Simulation summary

Q: What does PBEsol give for the band of the antisymmetric Hf-Cl stretch of Cl bonded to Hf (one mode per cell) at the reacting site after the step Zr-O-H* + HfCl4 → Zr-O-HfCl3* + HCl (earlier: ZrCl4 binds at O-H and loses Cl as HCl, then H2O replaces the grafted group's Cl with OH, releasing HCl (three times)) on α-cristobalite SiO2(101) with a single-silanol density of 4.9 nm⁻² (1.6 nm² surface cell) (remark: the product may have lower forms)?
A: The average interatomic distance in the bonds that stretch is 2.402 Å.